| Compound | System | Theory | Remark | O K-edge XANES peak height (absolute cross section, peak 1 of 3) [Mb] | Absolute height of the 2nd of 3 peaks in the oxygen K-edge absorption spectrum [Mb] | O K-edge absorption cross section at the 3rd of 3 peaks [Mb] |
|---|---|---|---|---|---|---|
| amorphous-phase InGaZnO4 | O atom (neighbours Ga at 1.84 Å (which has 4 O), In at 2.11 Å (5 O), In at 2.14 Å (5 O)), defect-free, quenched sample 3, 1 eV broadening, energy scale calibrated to ZnO's measured peak | r²SCAN with a full core hole | not checked against measurements; a learned potential made the glass | 0.69 | 0.90 | 0.49 |